YIn4GaN6 (R3m), temperature: 300, grain: 50 | Boltzmann equation in PET-MAD, on a structure that the potential relaxed and DFT didn't | ratio of coherences' conductivity κC to total lattice thermal conductivity at 300 K (Boltzmann equation, machine-learned force field) 2.00 % | four-phonon scattering fraction for heat-carrying phonons at 300 K (BTE, MLIP) 5.0 % | thermal-conductivity-weighted median phonon mean free path at 300 K from the BTE with a machine-learning interatomic potential 187.5 nm | κL along a at 300 K (MLIP, BTE) 21.50 W/(m K) | κL along b at 300 K (BTE, MLIP) 21.50 W/(m K) | c-axis lattice thermal conductivity at 300 K from the Boltzmann transport equation with a machine-learned potential 23.11 W/(m K)
hexagonal BaIn2P2 (P63/mmc), carriers: electrons | HSE06 with spin-orbit coupling where it matters, at 300 K | electron density-of-states effective mass (HSE06) 0.16 mₑ